Within ωB97M-V//ωB97X-D3(BJ), the homogeneous gas reaction in which Mo(CH2CHCHCH2)2 oxidatively adds CH3CH2I to afford Mo(CH2CHCHCH2)2(C2H5)I (remark: this method missed its lab check on transition metals' reaction enthalpies; the path may end in a higher isomer of the product) is found to have a molar reaction enthalpy Δ_rH at T = 298 K of -158.6 kJ mol⁻¹, a ΔG_rxn (100 °C, 1 bar) of -75.6 kJ mol⁻¹, a ΔG_rxn (200 °C, 1 bar) of -53.2 kJ mol⁻¹, a ΔG_rxn (300 °C, 1 bar) of -30.9 kJ mol⁻¹ and a ΔG_rxn (400 °C, 1 bar) of -8.7 kJ mol⁻¹.

Within PW6B95-D3(BJ)//ωB97X-D3(BJ), the gas-phase conversion of Al(C2H5)3 to Al(C2H5)2(CH3S) via protonolysis by CH3SH with release of C2H6 is found to have a molar reaction enthalpy Δ_rH at T = 298 K of -126.6 kJ mol⁻¹.